DFT results

| crystal | space group | system | method | remark | result |
|---|---|---|---|---|---|
| Ca5Si2N6 | C2/m | vacant nitrogen site, site 4i at 0.36 0 0.07 | r2SCAN with HSE06 band edges | further charges may be stable | (3+/2+) level relative to the valence band maximum 0.52 eV; (3+/2+) level's depth below the conduction band minimum 3.20 eV; (2+/1+) level relative to the valence band maximum 0.87 eV; (2+/1+) level's depth below the conduction band minimum 2.85 eV; (1+/1−) level relative to the valence band maximum 2.49 eV; (1+/1−) level's depth below the conduction band minimum 1.23 eV |
| orthorhombic bismuth metasilicate | Cmc21 | samarium on the bismuth site | HSE06 | further charges may be stable; 4f levels left out | (2+/0) level relative to the valence band maximum 0.67 eV; (2+/0) level's depth below the conduction band minimum 3.36 eV |
| rock-salt SrO | Fm-3m | interstitial O | r2SCAN with HSE06 band edges | - | (0/2−) level relative to the valence band maximum 3.12 eV; (0/2−) level's depth below the conduction band minimum 1.68 eV |
| HfSnO4 | Cmmm | interstitial hydrogen | DD-RSH-CAM | - | (1+/0) level relative to the valence band maximum 5.39 eV; donor ionization energy (1+/0) 0.02 eV |
| wurtzite gallium nitride | P63mc | lithium on the gallium site adjacent to interstitial fluorine | HSE06 | Li_Ga–F_i(+1) can rearrange into a lower defect; Li_Ga–F_i(0) can rearrange into a lower defect; Li_Ga–F_i can rearrange into a lower defect | (1+/0) level relative to the valence band maximum 0.38 eV; donor ionization energy (1+/0) 2.81 eV |
| kyawthuite (bismuth antimonate) | - | antisite antimony on the bismuth sublattice | HSE06 | - | (1+/0) level relative to the valence band maximum 0.72 eV; donor ionization energy (1+/0) 3.57 eV |
| InGaZnO4 (IGZO) | P2/m | silicon on the gallium site adjacent to interstitial fluorine, an ordered alloy | r2SCAN | Si_Ga–F_i(0) can rearrange into a lower defect; Si_Ga–F_i can rearrange into a lower defect | (1+/0) level relative to the valence band maximum -0.15 eV |
| In6WO12 | R-3 | nitrogen on the oxygen site, site 18f at 0.02 0.18 0.88 | HSE06 | - | (3+/2+) level relative to the valence band maximum 1.46 eV; (3+/2+) level's depth below the conduction band minimum 2.30 eV |
| fluorite calcium fluoride | - | oxygen on the fluorine site adjacent to a native fluorine interstitial | HSE06 | O_F–F_i(-2) is lower with its parts further apart | (1−/2−) level relative to the valence band maximum 4.82 eV; (1−/2−) level's depth below the conduction band minimum 4.63 eV |
| ZrS2 (zirconium disulfide) | P63mc | chlorine on the sulfur site, site 2a at 0 0 0.12 | r2SCAN+rVV10 with HSE06 band edges | - | (1+/0) level relative to the valence band maximum 1.73 eV; donor ionization energy (1+/0) 0.05 eV |
| Cd3BeS4 | I-42m | vacant cadmium site, site 2a at 0 0 0 | r2SCAN with HSE06 band edges | - | (1−/2−) level relative to the valence band maximum 1.33 eV; (1−/2−) level's depth below the conduction band minimum 1.38 eV |
| Hg3CdS4 | Pmn21 | native mercury interstitial | HSE06 | further charges may be stable | (2+/1+) level relative to the valence band maximum 0.87 eV; (2+/1+) level's depth below the conduction band minimum 0.02 eV; (1+/0) level relative to the valence band maximum 0.89 eV; donor ionization energy (1+/0) 0.00 eV |
| Ba2MgB6O12 | R-3 | lithium on the magnesium site | DD-RSH-CAM | further charges may be stable | acceptor ionization energy (0/1−) 2.67 eV; (0/1−) level's depth below the conduction band minimum 6.80 eV |
| orthorhombic antimony triselenide | - | arsenic on the selenium site, site 4c at 0.37 0.25 0.55 | r2SCAN+rVV10 with HSE06 band edges | - | (1+/1−) level relative to the valence band maximum 0.57 eV; (1+/1−) level's depth below the conduction band minimum 0.83 eV |
| CdSe (cadmium selenide) | P63mc | vacant selenium site, site 2b at 1/3 2/3 0.44 | DD-RSH-CAM | further charges may be stable | (2+/0) level relative to the valence band maximum 1.46 eV; (2+/0) level's depth below the conduction band minimum 0.60 eV |
| Cd4Se3S | Pmn21 | interstitial hydrogen | r2SCAN+rVV10 with HSE06 band edges | further charges may be stable | (1+/1−) level relative to the valence band maximum 1.66 eV; (1+/1−) level's depth below the conduction band minimum 0.07 eV |
| BaIn2O4 | P21/m | vacant oxygen site, site 2e at 0.64 0.25 0.07 | DD-RSH-CAM | further charges may be stable | (2+/1+) level relative to the valence band maximum 3.66 eV; (2+/1+) level's depth below the conduction band minimum 1.36 eV; (1+/0) level relative to the valence band maximum 3.84 eV; donor ionization energy (1+/0) 1.18 eV |
| AgCu2AsS4 | I-42m | silicon on the arsenic site | r2SCAN with HSE06 band edges | - | acceptor ionization energy (0/1−) 0.04 eV; (0/1−) level's depth below the conduction band minimum 1.16 eV |
| BaSb2O6 (barium antimonate) | P-31m | native oxygen interstitial | r2SCAN with HSE06 band edges | - | (1+/0) level relative to the valence band maximum 1.69 eV; donor ionization energy (1+/0) 3.14 eV; (0/2−) level relative to the valence band maximum 3.67 eV; (0/2−) level's depth below the conduction band minimum 1.16 eV |
| Sr2InTaO6 | C2/m | Sn on In's site | HSE06 | - | (1+/1−) level relative to the valence band maximum 4.62 eV; (1+/1−) level's depth below the conduction band minimum 1.10 eV |
| Ge7Si9 | Pm | boron on the germanium site, site 1b at 0.38 0.5 1.0 | r2SCAN with HSE06 band edges | - | acceptor ionization energy (0/1−) 0.02 eV; (0/1−) level's depth below the conduction band minimum 0.97 eV |
| AgHg2GaS4 | I-42m | Si on Ga's site | r2SCAN with HSE06 band edges | - | (1+/0) level relative to the valence band maximum 1.18 eV; donor ionization energy (1+/0) 0.01 eV |
| C8H4F3N | P21/c | sulfur on the fluorine site, site 4e at 0.2 0.61 0.25 | HSE06 | - | (1+/0) level relative to the valence band maximum 1.41 eV; donor ionization energy (1+/0) 3.35 eV; acceptor ionization energy (0/1−) 2.87 eV; (0/1−) level's depth below the conduction band minimum 1.90 eV |
| MgZnSe2 | I-42d | fluorine on the selenium site | r2SCAN+rVV10 with HSE06 band edges | - | (1+/1−) level relative to the valence band maximum 2.29 eV; (1+/1−) level's depth below the conduction band minimum 0.77 eV |